Computed values

Calculations on a Ga atom (neighbours O at 1.79, 1.84 and 1.89 Å; H at 1.70 Å; nearest metal Zn at 2.90 Å; 1.7 Å from the defect) at an O vacancy holding one H (charge 0; as H on metal; the missing O was bonded to 2 Ga and 2 Zn; nearest metals Zn at 1.9 Å, Ga at 2.1 Å, Ga at 2.1 Å, Zn at 2.3 Å and Zn at 3.2 Å) in amorphous ternary oxide containing gallium and zinc in a mole ratio of 1 to 1 with r²SCAN (remark: a learned potential made the glass; this form is never the stable one in HSE06) yield a net s spin on the atom (in its PAW sphere) of 0.002 electrons, a net p spin on the atom (in its PAW sphere) of 0.004 electrons and a net d spin on the atom (in its PAW sphere) of 0.001 electrons.
With HSE06 on r²SCAN geometries, we obtain for an O atom (neighbours Ga at 1.83 Å (which has 3 O), In at 2.22 Å (5 O), In at 2.26 Å (6 O); 3.17 Å from the defect) at an O vacancy (charge +1; the missing O was bonded to 2 Ga and 1 Zn; nearest metals Ga at 1.8 Å, Ga at 1.8 Å, Zn at 2.7 Å, Ga at 3.5 Å and Zn at 3.5 Å) in amorphous In-Ga-Zn oxide (In:Ga:Zn = 2:3:1) (remark: a learned potential made the glass; this form is never the stable one in HSE06) a net s spin on the atom (in its PAW sphere) of 0.004 electrons and a net p spin on the atom (in its PAW sphere) of 0.127 electrons.
With HSE06 on r²SCAN geometries, we obtain for an O atom (neighbours Ga at 1.86 Å (which has 4 O), Ga at 1.87 Å (3 O), Ga at 1.91 Å (4 O); 3.36 Å from the defect) at an O vacancy holding one H (charge 0; as H on metal; the missing O was bonded to 3 Ga; nearest metals Ga at 1.7 Å, Ga at 2.0 Å, Ga at 2.2 Å, Ga at 3.0 Å and Ga at 3.4 Å) in a-Ga2O3 (remark: a learned potential made the glass; this form is never the stable one in HSE06) a net s spin on the atom (in its PAW sphere) of 0.008 electrons and a net p spin on the atom (in its PAW sphere) of 0.057 electrons.
With HSE06 on r²SCAN geometries, we obtain for an O atom (neighbours Ga at 1.81 Å (which has 3 O), In at 2.11 Å (5 O), In at 2.15 Å (6 O); 2.98 Å from the defect) at an O vacancy (charge +1; the missing O was bonded to 2 In and 2 Ga; nearest metals Ga at 1.8 Å, Ga at 2.2 Å, In at 2.5 Å, In at 2.6 Å and In at 3.6 Å) in amorphous ternary oxide containing indium and gallium in a mole ratio of 3 to 1 (remark: a learned potential made the glass; it may ionize in a larger cell; this form is never the stable one in HSE06) a net s spin on the atom (in its PAW sphere) of 0.007 electrons and a net p spin on the atom (in its PAW sphere) of 0.040 electrons.
With HSE06 on r²SCAN geometries, we obtain for an In atom (neighbours O at 2.05, 2.10, 2.12, 2.14 and 2.18 Å; nearest metal Zn at 2.99 Å; 2.8 Å from the defect) at interstitial H (charge 0; as H on metal; nearest metals Zn at 2.0 Å, In at 2.2 Å, Zn at 2.6 Å, In at 2.8 Å and In at 3.1 Å) in amorphous 4:1:1 indium-gallium-zinc oxide (remark: a learned potential made the glass; the structure isn't a minimum in HSE06; this form is never the stable one in HSE06) a net s spin on the atom (in its PAW sphere) of -0.002 electrons, a net p spin on the atom (in its PAW sphere) of -0.003 electrons and a net d spin on the atom (in its PAW sphere) of -0.001 electrons.
Calculations on an In atom (neighbours O at 2.05, 2.06, 2.08 and 2.11 Å; nearest metal Zn at 3.23 Å; 2.56 Å from the defect) at an O vacancy holding two H (charge +1; as two H on metals; the missing O was bonded to 2 In and 1 Ga; nearest metals Ga at 1.7 Å, In at 2.1 Å, Zn at 3.1 Å, In at 3.3 Å and Zn at 3.3 Å) in amorphous 5:1:6 indium-gallium-zinc oxide with HSE06 on r²SCAN geometries (remark: a learned potential made the glass; the structure isn't a minimum in HSE06; this form is never the stable one in HSE06) yield a net s spin on the atom (in its PAW sphere) of -0.003 electrons, a net p spin on the atom (in its PAW sphere) of -0.002 electrons and a net d spin on the atom (in its PAW sphere) of 0.001 electrons.
With HSE06 on r²SCAN geometries, we obtain for an O atom (neighbours Ga at 1.90 Å (which has 3 O), Ga at 1.90 Å (4 O), In at 2.18 Å (5 O), In at 2.53 Å (6 O); 3.23 Å from the defect) at an O vacancy holding one H (charge 0; as H on metal; the missing O was bonded to 1 Ga and 3 Zn; nearest metals Zn at 1.7 Å, Ga at 1.8 Å, Zn at 2.0 Å, In at 3.2 Å and Ga at 3.5 Å) in amorphous 3:2:1 indium-gallium-zinc oxide (remark: a learned potential made the glass; this form is never the stable one in HSE06) a net s spin on the atom (in its PAW sphere) of 0.004 electrons and a net p spin on the atom (in its PAW sphere) of 0.061 electrons.
With LAK on r²SCAN geometries, we obtain for an O atom (neighbours Ga at 1.84 Å (which has 3 O), Ga at 1.89 Å (4 O), In at 2.18 Å (6 O); 3.28 Å from the defect) at an O vacancy (charge +1; the missing O was bonded to 1 Ga and 2 Zn; nearest metals Ga at 1.8 Å, Zn at 2.0 Å, Zn at 2.8 Å, Zn at 3.0 Å and Zn at 3.3 Å) in amorphous 2:1:1 indium-gallium-zinc oxide (remark: a learned potential made the glass; this form is never the stable one in HSE06) a net s spin on the atom (in its PAW sphere) of 0.005 electrons and a net p spin on the atom (in its PAW sphere) of 0.057 electrons.